Computed values

Formula  Space group  System  Method  Result
BaPbZr2O6  P4/mmm  +3% uniaxial strain along [110], other dimensions held  PBEsol  average distance from each atom to its closest neighbor 2.264 Å; distance from lead to the closest atom in its first coordination shell 2.947 Å; maximum first-shell bond length around lead 3.036 Å
MnFe  P4/nmm  +0.75% biaxial strain in the (001) plane  PBEsol  lattice strain perpendicular to the (001) planes -0.994 %
Ti2MoPtSi4  Pm  +3% biaxial strain in the (001) plane  r2SCAN  maximum first-shell bond length around molybdenum 2.813 Å; lattice strain perpendicular to the (001) planes -4.312 %
PbSn4Te5  I4/mmm  -  PET-MAD-S 1.6 (machine-learned potential)  volume per atom 33.1 Å^3/atom
ordered Si₂.₂₅Ge₀.₇₅N₄  #1  -  PET-OMat-S (machine-learned potential)  lowest q = 0 optical phonon frequency ν_opt (minus sign if imaginary) 148.0 cm⁻¹
cadmium difluoride (CdF₂)  -  nanosheet, uniaxially strained by +3.2% along a shortest lattice vector  PBE  lowest q = 0 optical phonon frequency ν_opt (minus sign if imaginary) 218.6 cm⁻¹
potassium hydrogen fluoride (KHF₂)  #140  +1.5% [100] uniaxial strain, lateral dimensions fixed  HSE06@PBE  theoretical VBM–CBM gap 9.78 eV
NaCl-type lanthanum monoarsenide  -  -  MACE-MPA-0 (machine-learned potential)  longitudinal sound speed in the polycrystalline material 4.474 km s⁻¹; transverse elastic wave velocity in the polycrystal 2.682 km s⁻¹; θ_D from the mean sound velocity 284.8 K
TiGe  #216  -  HSEsol  theoretical VBM–CBM gap 0.67 eV
ordered SrHf₀.₅Ti₀.₅O₃  #123  -1% axial strain in the [100] direction  r2SCAN  average electron effective mass 0.71 m_0
Mg₁₀AlBi  #5  -  vdW-DF-C09  ΔH_f -0.02 eV per atom
AuCu3-type ThSn₃  #221  -  PBEsol  density of states within about 0.2 eV of the Fermi energy 0.752 states/eV per atom; Hill shear modulus 36.81 GPa; Hill-averaged Young's modulus 95.55 GPa; C11 111.0 GPa; C12 62.64 GPa; C44 48.77 GPa